Simulation summary

P6/mmm YGa2(11-20) on Fm-3m TiN(100), fit 2 by r2SCAN+rVV10 → work of interfacial separation 1.43 J m⁻², closest atomic contact across the interface 2.48 Å, contact potential difference Φ(YGa₂) − Φ(TiN) 1.62 eV
R-3m NaInS2(10-14) on I-42d CuInSe2(110) by r2SCAN+rVV10 → work of interfacial separation 0.526 J m⁻², closest atomic contact across the interface 2.30 Å, interface dipole Δ -1.19 eV
calcium metaantimonate (11-20) [P-31m] on top of ScAlN₂(100) [Pmc2₁] [wurtzite (11-20)] by r2SCAN+rVV10 → work of interfacial separation 2.55 J m⁻², closest atomic contact across the interface 1.76 Å, interface dipole Δ 0.282 eV
hafnium trisulfide (001) [P2₁/m] on top of Ca₄Sb₂O(001) [I4/mmm] by r2SCAN+rVV10 → work of interfacial separation 0.469 J m⁻², closest atomic contact across the interface 2.80 Å, interface dipole Δ 0.935 eV
PtCoO₂(11-20) [R-3m] on top of lutetium niobate (110) [C2/c] by r2SCAN+rVV10 (remark: this method failed a lab check: work of separation) → work of interfacial separation 1.73 J m⁻²
barium tungstate (001) [I4₁/a] on top of Sr₃Sn₂O₇(100) [Cmcm] by r2SCAN+rVV10 → work of interfacial separation 0.906 J m⁻², closest atomic contact across the interface 2.44 Å, interface dipole Δ 1.46 eV
silver(110) [Fm-3m] on top of scandium(III) telluride (001) [Fddd] by r2SCAN+rVV10 (remark: this method failed a lab check: work of separation) → work of interfacial separation 1.07 J m⁻²
tungsten carbide (10-10) [P-6m2] on top of lanthanum yttrium oxide (001) [Pnma], fit 3 by r2SCAN+rVV10 (remark: this method failed a lab check: work of separation) → work of interfacial separation 1.85 J m⁻²
PtCoO₂(01-12) [R-3m] on top of yttrium phosphate (100) [I4₁/amd] by r2SCAN+rVV10 (remark: this method failed a lab check: work of separation) → work of interfacial separation 1.36 J m⁻²
Fm-3m BaF2(110) on P-4m2 Si3Ge(112) [diamond structure (110)] by r2SCAN+rVV10 → work of interfacial separation 0.664 J m⁻², closest atomic contact across the interface 1.68 Å, interface dipole Δ -2.76 eV
Pm-3m LaPd3(100) on Cmcm NbB(010), fit 2 by r2SCAN+rVV10 → work of interfacial separation 4.50 J m⁻², closest atomic contact across the interface 2.45 Å, contact potential difference Φ(LaPd₃) − Φ(NbB) 0.714 eV
titanium carbide (100) [Fm-3m] on top of strontium titanate (100) [Pm-3m] by r2SCAN+rVV10 (remark: this method failed a lab check: work of separation) → work of interfacial separation 1.20 J m⁻²
tin telluride (110) [Fm-3m] on top of copper indium sulfide (110) [I-42d] by r2SCAN+rVV10 → work of interfacial separation 0.521 J m⁻², closest atomic contact across the interface 2.65 Å, interface dipole Δ -0.517 eV
dihafnium silicide (001) [I4/mcm] on top of LaRh(010) [Cmcm] by r2SCAN+rVV10 → work of interfacial separation 2.72 J m⁻², closest atomic contact across the interface 2.63 Å, contact potential difference Φ(Hf₂Si) − Φ(LaRh) 1.62 eV
bismuth germanate (110) [I-43d] on top of lanthanum aluminate (10-14) [R-3c], fit 2 by r2SCAN+rVV10 → work of interfacial separation 1.32 J m⁻², closest atomic contact across the interface 1.85 Å, interface dipole Δ -1.01 eV
Ga₂AsP(100) [P-4m2] [zincblende (110)] on top of BaPdS₂(010) [Cmcm], fit 2 by r2SCAN+rVV10 → work of interfacial separation 0.691 J m⁻², closest atomic contact across the interface 2.46 Å, interface dipole Δ 2.24 eV
niobium monoboride (001) [Cmcm] on top of hafnium silicate (101) [I4₁/amd] by r2SCAN+rVV10 (remark: this method failed a lab check: work of separation) → work of interfacial separation 1.92 J m⁻²
C2/c BiVO4(110) on P63/mmc AgAlO2(11-20) by r2SCAN+rVV10 → work of interfacial separation 1.09 J m⁻², closest atomic contact across the interface 1.83 Å, interface dipole Δ -0.191 eV
Pm-3m TmMg(100) on Pbcn FeAl3Si2(001) by r2SCAN+rVV10 → work of interfacial separation 3.15 J m⁻², closest atomic contact across the interface 2.65 Å, contact potential difference Φ(TmMg) − Φ(FeAl₃Si₂) -1.18 eV
calcium hydride bromide (001) [P4/nmm] on top of copper indium sulfide (110) [I-42d] by r2SCAN+rVV10 → work of interfacial separation 0.254 J m⁻², closest atomic contact across the interface 3.17 Å, interface dipole Δ -0.412 eV
cadmium selenide (10-10) [P6₃mc] on top of lithium selenide (111) [Fm-3m] by r2SCAN+rVV10 → work of interfacial separation 0.522 J m⁻², closest atomic contact across the interface 2.44 Å, interface dipole Δ 1.66 eV
molybdenum disulfide (0001) [P6₃/mmc] on top of lanthanum oxytelluride (103) [I4/mmm] by r2SCAN+rVV10 → work of interfacial separation 0.455 J m⁻², closest atomic contact across the interface 3.01 Å, interface dipole Δ 0.560 eV
zirconium monogermanide (001) [Pnma] on top of hafnium monosilicide (001) [Pnma] by r2SCAN+rVV10 → work of interfacial separation 3.88 J m⁻², closest atomic contact across the interface 2.52 Å, contact potential difference Φ(ZrGe) − Φ(HfSi) 0.00541 eV
yttrium disilicide (103) [I4₁/amd] on top of niobium phosphide (103) [I4₁md] by r2SCAN+rVV10 → work of interfacial separation 1.97 J m⁻², closest atomic contact across the interface 2.30 Å, contact potential difference Φ(YSi₂) − Φ(NbP) -0.679 eV